AlGa3N3As (Cm) was studied in PET-OMat-S (machine-learned potential), where its highest zone-centre vibration of the computed cell equals 607.8 cm⁻¹ and its energy of mixing from Ga4N3As and Al4N3As in the Cm structure equals -5.142 meV/atom.

Ga2Al2P3Sb (Cmm2) was studied in DFT-HSE06, where its density equals 3.776 g/cm³, its mean distance to the nearest neighbour equals 2.422 Å, its lattice constant a equals 7.976 Å, its lattice constant b equals 7.984 Å, its lattice constant c equals 5.637 Å and its mean distance from P to its 4 nearest neighbours equals 2.404 Å.

Li2HfBr2I4 (C2/m) was studied in DFT-r2SCAN, where its calculated band gap equals 2.53 eV.

strontium magnesium chromium oxide (Sr2MgCrO6) (I4/m) was studied in DFT-r2SCAN, where its elastic Debye temperature equals 575.1 K.